Computed values

When holes in IrAsS in Pca21 is calculated with HSE06 + SOC, the peak relaxation-time-normalized power factor at room temperature is 26 ×10¹⁰ W/(m K² s), the peak relaxation-time-normalized power factor at 600 K is 58 ×10¹⁰ W/(m K² s) and the peak relaxation-time-normalized power factor at 900 K is 78 ×10¹⁰ W/(m K² s).